Calculated properties

Q: What does r²SCAN give for an unsupported 0.4-nm-thick nanosheet with (010) faces, made of Ru2 Si1 in Pnma (2-monolayer film, J ∥ [100], 300 K) (remark: not checked against measurements; very sensitive to the Fermi level)?
A: The ballistic conductance per unit width is 1.50 G₀/nm, the specific ballistic conductance Gb/A is 0.290 ×10¹⁵ S/m², the per-area ballistic conductance ratio (G/A)/(G/A)_bulk is 0.578 and the ratio of electrical conductivity to that of the bulk for a common constant relaxation time is 0.689.

Q: What does HSE06 on r2SCAN geometries give for substitutionally Ta-doped MgZnO₂ (Pmc21, 6.25% of Zn sites, 1.3×10²¹ cm⁻³) (ordered alloy, periodic neutral dopants, undoped r2SCAN lattice, site symmetry m, no SOC) (remark: not checked against measurements; another form is close in energy, and other methods may prefer it; its carriers are neither clearly free nor bound)?
A: The valence-band shift ΔEv relative to the undoped crystal, aligned at the host cores is -0.060 eV, the retained spectral weight at the valence band maximum (VBM) is 79 % and the Ta share of the VB edge is 0.1 %.

Task: estimate the r²SCAN result for tantalum disilicide (TaSi₂) in P6₂22 (C40, tension ∥ [10-10], all other σij = 0).
Answer: volumetric strain at a tensile strain of 15% 9.8 % and volumetric strain at a tensile strain of 17.5% 11.4 %

Task: estimate the HSE06 on r2SCAN geometries result for a Zn atom (bonded to 4 O; to 3 O without the defect; 2.68 Å from the defect) at interstitial H (charge -1; as a hydroxyl; nearest metals Ga at 2.4 Å, Zn at 2.5 Å, Zn at 2.5 Å, Zn at 2.7 Å and Zn at 2.7 Å) in amorphous Ga-Zn oxide (Ga:Zn = 1:2) (remark: such values missed their lab check; a learned potential made the glass; metals trap two of the electrons, and in HSE06 such forms are almost never as stable as charge +1; includes a lasting rearrangement of the glass).
Answer: ⁶⁷Zn quadrupolar coupling constant C_Q 25.3 MHz

Task: estimate the LAK on r2SCAN geometries result for an O atom (bonded to 3 In and 1 Ga at 1.98 to 2.24 Å) in amorphous In-Ga-O with In:Ga = 1:2 (non-defective cell, melt-quench realization 6) (remark: such values missed their lab check; a learned potential made the glass).
Answer: ¹⁷O C_Q 3.42 MHz

Q: What does PBEsol on HSE06 geometries give for interstitial H (charge +1; 3.3 Å into the amorphous SiO2 from the interface; nearest its centre are H at 0.0 Å, O at 1.0 Å and O at 2.2 Å) in a stack of m-HfO₂(001) on a-SiO₂ (remark: atoms' shifts narrowly missed their lab check; one small model of the interface)?
A: The change in initial-state Si 2p binding energy caused by the defect at one atom 3.7 Å from its centre is 0.71 eV, the change in initial-state O 1s binding energy caused by the defect at one atom 3.8 Å from its centre is 0.32 eV, the change in initial-state O 1s binding energy caused by the defect at one atom 4.0 Å from its centre is 0.42 eV and the change in initial-state Si 2p binding energy caused by the defect at one atom 4.1 Å from its centre is 0.26 eV.

Task: estimate the r2SCAN on r2SCAN+rVV10 geometries result for an N atom (bonded to 2 C and Zr; one of 2 alike) of intact adsorbed ZrCp(NMe2)3 on Si(100)-(2×1), with one F on each dimer atom (coverage 0.85 per nm²) (remark: at best metastable, as a reacted form is lower).
Answer: ground-state partial charge on N from Bader analysis -1.28 e, Bader charge of N with the core hole (hole charge included) -1.20 e, change in adsorbate Bader electron population from the ground state to the core-hole state (overestimates electron transfer) 0.12 and spread of the N 1s initial-state shifts across like atoms (highest minus lowest) 0.29 eV

Q: What does HISS give for substitutional indium (In_Si) near the interface in an amorphous SiO₂-on-InGaZnO₄ stack, both layers amorphous (a-SiO₂ side, 0.3 Å from interface 2, site with 4 O nearest neighbors) (remark: one site in one model; involves a charge at which the stack's own anions bond to each other; the same calculation in HSE06 missed its lab check)?
A: The disproportionation energy U_eff for 2 D^q → D^(q+1) + D^(q−1), q = 0 is 0.45 eV.

Q: What does PBEsol ΔSCF on r2SCAN+rVV10 geometries give for a C atom (bonded to 3 F and C; one of 2 alike) of intact adsorbed hexafluoroacetylacetone (enol) on hydroxylated hexagonal La2O3(0001), with 10.0 OH per nm² (coverage 0.83 per nm²) (remark: its lab check passed, but had no case like this; one of several forms of this termination; the surface is metastable, as it has a lower form; a bond of the surface opens; a little less sure, as it converged slowly)?
A: The EB(C 1s) (adsorbate-free surface E_vac = 0, calibrated to one experimental line) is 295.52 eV.

Task: estimate the rev-vdW-DF2 result for an ordered monolayer of the phosphonic acid C11H26NO3P (R-PO(OH)2 → RPO3H* + H*, R = 11-aminoundecyl, H* on a surface anion) on (001) face of bare monoclinic WO₃ (packing density 3.69 molecules/nm², 2 per supercell) (remark: this kind of calculation missed its lab check; protons moved, so the layer isn't quite the equation's product).
Answer: monolayer thickness d between the uppermost atoms of the uncoated substrate and of the molecules, neglecting H 11.3 angstrom

Task: estimate the HSE06 result for Zr on Y's site next to interstitial O in cubic Y2O3 in Ia-3 (charge 0, spin 1/2, on the Y site with 6 O at a mean 2.28 Å, about C1 symmetry, nucleus: O with 1 O at 2.17 Å, 1 Zr at 2.20 Å and 3 Y at 2.27 to 2.48 Å, 2.17 Å from the atom with the most spin) (remark: this charge is never the stable one).
Answer: atomic p spin population ρp (PAW sphere) 0.296 electrons

Q: What does LAK on r2SCAN geometries give for a Ga atom (bonded to 5 O at 1.88 to 2.02 Å) in amorphous In-Ga-O with In:Ga = 2:1 (non-defective cell, melt-quench realization 6) (remark: such values missed their lab check; a learned potential made the glass)?
A: The nuclear quadrupole coupling constant C_Q of ⁷¹Ga is 8.4 MHz.

Task: estimate the r²SCAN result for an O atom (bonded to 2 Ga and 1 Zn; 2.96 Å from the defect) at an O vacancy holding two H (charge +2; as one H on metal and a hydroxyl; the missing O was bonded to 2 Ga and 1 Zn; nearest metals Ga at 1.7 Å, Zn at 2.0 Å, Ga at 2.9 Å, Zn at 3.0 Å and Ga at 3.3 Å) in amorphous Ga-Zn-O with Ga:Zn = 1:5 (remark: not checked against measurements; a learned potential made the glass; without the cell's charged background, about 0.2 eV higher per unit of positive charge; with the core hole its sign may differ).
Answer: initial-state oxygen 1s core-electron binding energy minus its mean value in the film without defects 0.66 eV and ΔEB(O 1s, initial state) with respect to the same site in the defect-free cell 0.34 eV

Q: What does ωB97M-V/SMD//B3LYP-D4 with 12 explicit outer waters and a learned potential's vibrations give for the aqueous conversion of [Ba(C2H4O7P2)(H2O)4]²⁻ (capped trigonal prismatic, singlet, ligand bound by 3 phosphoryl O, protonated at alcohol O) to [Ba(C2H4O7P2)(H2O)6]²⁻ (dodecahedral, singlet, ligand bound by 2 phosphoryl O, protonated at alcohol O) (balanced by liquid water; ligand, in any protonation state: 1-hydroxyethane-1,1-diphosphonate) (remark: not checked against measurements; unsure by about 10 kJ/mol)?
A: The standard free energy change ΔG° at 25 °C is 13.0 kJ mol⁻¹.

Task: estimate the harmonic transition-state theory on RPBE//rev-vdW-DF2 result for the reaction dmap* → CH3N(CH3)CH2C(CH3)O* + H* on Al/Cu-terminated θ-CuAl2(101) (dmap: 1-dimethylamino-2-propoxide) (remark: the barrier may be too low, as DFT didn't follow the whole path).
Answer: log10 of the rate constant of the forward reaction in s⁻¹ at 200 °C -2.7, log10 of the rate constant of the forward reaction in s⁻¹ at 300 °C 0.1, log10 of the rate constant of the forward reaction in s⁻¹ at 400 °C 2.1 and log10 of the site-normalized backward rate constant in s⁻¹ at unit coverages, 300 °C 6.8

Q: What does r²SCAN give for an Si atom on the Ga site of a Ga dangling bond backed by three N, near the interface of SiO₂ on the polar faces of Al₀.₂₅Ga₀.₇₅N (depth 0.5 Å in Al₀.₂₅Ga₀.₇₅N from interface 1 between metal-polar (0001) Al₀.₂₅Ga₀.₇₅N and SiO₂) (remark: one site in one model; the same calculation in HSE06 missed its lab check)?
A: The trap energy ET − EV for the +1/0 transition, with respect to the Al₀.₂₅Ga₀.₇₅N valence band is 2.34 eV.

Task: estimate the G0W0@ωB97X-D3(BJ)//ωB97X-D3(BJ) result for gaseous RuCl2Br (name: bromodichlororuthenium) (remark: not checked against measurements).
Answer: ionization energy of occupied level 13, counted from the highest, degenerate levels grouped 13.3 eV, ionization energy of occupied level 14, counted from the highest, degenerate levels grouped 13.3 eV, ionization energy of occupied level 15, counted from the highest, degenerate levels grouped 13.7 eV, ionization energy of occupied level 16, counted from the highest, degenerate levels grouped 14.0 eV, ionization energy of occupied level 17, counted from the highest, degenerate levels grouped 14.4 eV and ionization energy of occupied level 18, counted from the highest, degenerate levels grouped 14.8 eV

Task: estimate the HSE06 result for a nearest-neighbor Bi_Ge–v_Ge pair in alpha-germanium (ground-state configuration in each charge state) (remark: the spin is unsure).
Answer: relaxation volume in charge state -1 with the Fermi level at the valence band maximum -4.8 Å^3, relaxation volume ΔV_rel of the -1 charge state, Fermi energy at the conduction band edge -12.9 Å^3, slope of defect formation energy vs. (001) biaxial tensile strain, charge state -1, Fermi level at VBM 28 meV/%, strain derivative of the defect formation energy for uniaxial stress along [110] (tensile strain positive), charge state -1, EF at the VBM, minimum over defect orientations 4 meV/% and max ∂E_form/∂ε for [110] uniaxial stress, tension positive, maximum taken over orientations, charge state q = -1, εF = VBM 23 meV/%

Task: estimate the r²SCAN result for an O atom (bonded to 1 Ga and 2 Zn; 2.97 Å from the defect) at interstitial H (charge -1; as H on metal; nearest metals Zn at 1.6 Å, Zn at 1.7 Å, Ga at 3.2 Å, Ga at 3.2 Å and Ga at 3.5 Å) in amorphous Ga-Zn-O with Ga:Zn = 1:1 (remark: such values missed their lab check; a learned potential made the glass; usually not the lowest form at this charge; includes a lasting rearrangement of the glass).
Answer: ¹⁷O C_Q 5.44 MHz and quadrupole asymmetry parameter η 0.40

Q: What does harmonic transition-state theory on rev-vdW-DF2 give for the dissociation of adsorbed HCHO to adsorbed CH₂ and O on Ir(111) with 3.1 preadsorbed acetylacetonate ligands per nm² (1.61 nm² cell, acac: acetylacetonate) (remark: this method missed its lab check on clean surfaces' barriers; the layer rearranges into a higher form than its reference, and a lower one may exist; the layer has a lower arrangement that the search missed; the barrier may be too high, as the path starts above the reactants' lowest state; the search may have missed a lower arrangement of the layer)?
A: The log10 of the rate constant of the forward reaction in s⁻¹ at 200 °C is -2.3, the log10 of the rate constant of the forward reaction in s⁻¹ at 300 °C is 0.3 and the log10 of the rate constant of the forward reaction in s⁻¹ at 400 °C is 2.2.

Q: What does RPBE on rescaled r2SCAN geometries give for Br diffusing interstitially in platinum dialuminide (PtAl₂) in Fm-3m (in its equilibrium configuration Br kicks out a host Pt atom and occupies its site) (remark: not checked against measurements; the lowest interstitial has a host atom off its site, which may take a high barrier to reach; in the undisturbed crystal it would dissolve less, bind to vacancies much more strongly and perhaps move faster; reaching this path from the most stable site may cost more)?
A: The classical energy barrier to three-dimensional migration (no ZPE) is 2.28 eV and the 3D diffusion barrier with r2SCAN zero-point correction is 2.28 eV.

Q: What does r2SCAN+rVV10 give for a gain peak (mostly the umbrella of CH3 bonded to C) in the infrared difference spectrum (after less before, reacting groups only, field normal to the surface, 20 cm-1 line width) of the step O-SiMe3* + [AlMe2(OiPr)]2 → O-Al2Me3(OiPr)2* + SiMe4 (earlier: SiMe3(NMe2) binds at O-H and loses NMe2 as HNMe2) on α-cristobalite SiO2(101) with 4.9 single silanols per nm² (1.6 nm² cell) (remark: such values missed their lab check in r2SCAN+rVV10; the product may have lower forms)?
A: The harmonic vibrational frequency is 1390 cm⁻¹.

Q: What does r2SCAN ΔSCF on r2SCAN+rVV10 geometries give for a surface Zn atom (bonded to 3 O, and to C of the adsorbate; 1.0 Å below the adsorbate-free surface's top heavy atom) beside reacted GaEt3 (split into C4H10Ga (on O) and C2H5 (on Zn)) on hydroxylated wurtzite ZnO(0001), with 5.6 bridging OH per nm² (coverage 0.92 per nm²) (remark: its lab check passed, but had no case like this; the slab has an unscreened polarization field; the slab's own field lowers the top's lines by roughly 0.2 eV against the substrate's; other products may be lower)?
A: The XPS chemical shift of Zn 2p3/2 from the substrate component is -0.13 eV and the Zn 2p3/2 CLS in the initial-state approximation, relative to the substrate peak is 0.15 eV.

Q: What does HSE06 on r2SCAN geometries give for an O atom (bonded to 3 Ga; 2.68 Å from the defect) at an O vacancy (charge 0; the missing O was bonded to 1 In and 2 Ga; nearest metals Ga at 1.4 Å, In at 1.9 Å, Ga at 2.2 Å, In at 3.6 Å and Ga at 3.7 Å) in amorphous In-Ga-O with In:Ga = 1:1 (remark: such values missed their lab check; a learned potential made the glass; the sign means little, as η is near 1)?
A: The ¹⁷O C_Q is -5.22 MHz.

Q: What does HSE06 give for a nearest-neighbor La_Al–Y_Al pair in alpha-alumina in R-3c (charge -1, spin 1/2, about C1 symmetry, nucleus: Al with 6 O at 1.80 to 1.99 Å, 4.72 Å from the atom with the most spin)?
A: The aluminum-27 nuclear quadrupole coupling eQV_zz/h is -5.89 MHz, the η is 0.38, the net spin within the atom's Voronoi cell is 0.009 electrons, the s contribution to the site's PAW-sphere spin magnetisation is 0.005 electrons, the atomic p spin population ρp (PAW sphere) is 0.003 electrons and the d contribution to the site's PAW-sphere spin magnetisation is 0.001 electrons.

Task: estimate the HSE06 ΔSCF on r2SCAN+rVV10 geometries result for an F atom (in CF; bonded to C) of reacted CF2 (split into CF (on O and Zr) and F (on Zr)) on pristine (-111) facet of m-ZrO₂ (adsorbate coverage of 0.75 per nm²) (remark: its lab check passed, but had no case like this; other products may be lower).
Answer: EB(F 1s) (adsorbate-free surface E_vac = 0, calibrated to one experimental line) 692.02 eV

Q: What does PBEsol on r2SCAN geometries give for an excess Na atom in non-crystalline HfAl₂O₅ (in charge state +1, EF = (E_VBM + E_CBM)/2, averaged over the most favourable site per cell) (remark: not checked against measurements; a learned potential made the glass; the glass settled further in some cells)?
A: The formation energy in the Na-rich limit (bulk Na reference) is -1.45 eV and the E_sol vs. isolated Na atom is -2.60 eV.

Task: estimate the harmonic transition-state theory on rev-vdW-DF2 result for the reaction Ru(CH2CHCHCH2)(PhEt)* → Ru(CH2CHCHCH2)* + PhEt* on Ru(10-15) precovered with 5.9 NH per nm² (1.69 nm² cell, PhEt: ethylbenzene) (remark: this method missed its lab check on clean surfaces' barriers; the layer rearranges into a higher form than its reference, and a lower one may exist; the barrier may be far too high, as the path may not begin at the reactant's lowest pose; the search may have missed a lower arrangement of the layer; may be too fast, as any rise to the separated fragments isn't counted).
Answer: log10 of the rate constant of the forward reaction in s⁻¹ at 200 °C 2.9, log10 of the rate constant of the forward reaction in s⁻¹ at 300 °C 4.7 and log10 of the rate constant of the forward reaction in s⁻¹ at 400 °C 6.0

Q: What does HSE06 give for a nearest-neighbor P_Si–Hᵢ pair in zircon (ZrSiO₄) (ground-state configuration in each charge state) (remark: not checked against measurements)?
A: The formation energy change ΔE_form at the VBM for defect charge -2 and a +1.5% hydrostatic change in cell volume is -204 meV, the strain-induced shift in formation energy under -2% in-plane biaxial strain on (001), q = -2, EF = E_VBM is 21 meV, the strain-induced shift in formation energy under +2% in-plane biaxial strain on (001), q = -2, EF = E_VBM is -119 meV, the ΔE_form (-1% strain, uniaxial stress ∥ [100], q = -2, EF at VBM, most stable orientation) is -6 meV and the ΔE_form (+1% strain, uniaxial stress ∥ [100], q = -2, EF at VBM, most stable orientation) is -28 meV.

Task: estimate the DD-PBE0 on HSE06 geometries result for a nearest-neighbor C_O–Cuᵢ pair in monoclinic hafnium oxide (charge 0, spin 1/2, on the O site with 4 Hf at a mean 2.20 Å, about C1 symmetry, nucleus: Cu with 1 C at 1.87 Å, 2 O at 1.91 to 1.98 Å and 3 Hf at 2.59 to 2.72 Å, part of the defect, 1.87 Å from the atom with the most spin) (remark: transition-metal guests' couplings missed their lab check; much of the isotropic part may be the PAW potential's error; the orbital term is left out, and may be large).
Answer: A_iso(⁶³Cu) -114 MHz

Task: estimate the RPBE on rescaled r2SCAN geometries result for the V_Si–S complex in titanium monosilicide (TiSi) in Pnma (S coordinated by 7 Ti and 2 Si, vacancy formation energy included, S from H₂S releasing H₂, removed Si referenced to elemental Si) (remark: not checked against measurements).
Answer: E_sol (no ZPE) 0.86 eV and ΔE_sol (with r2SCAN ZPE correction) 0.78 eV

Q: What does r²SCAN give for a free-standing 1.17 nm thick (001) film of TaAs in I41md (8 atomic layers, unlike faces with the top one Ta-terminated, with 8.4 H atoms/nm² adsorbed in an ordered layer on the top face)?
A: The electronic density of states D(EF) per atom of the conducting material is 0.431 states/(eV atom).